First-principles data

PET-OMat-S (machine-learned potential) run on Tl2Pb2FeO6 (space group I4/mmm, #139) (remark: doubtful: it relaxed to a cell whose proportions differ from the given one's by over 8%) finished: volume = 15.5 Å³ per atom
GGA-PBEsol run on 4H-Si (space group P63/mmc) finished: lowest optical phonon at the zone centre (negative if imaginary) = 84.05 cm⁻¹
r²SCAN run on W3VGeSi7 (space group Imm2) (remark: doubtful: it includes the strain energy of another functional's geometry) finished: formation energy = -0.27 eV per atom
GGA-PBE run on Ti4CN (space group I-4m2, #119), uniaxial [100] strain of -2% finished: density of states within about 0.2 eV of the Fermi level = 0.514 states/eV per atom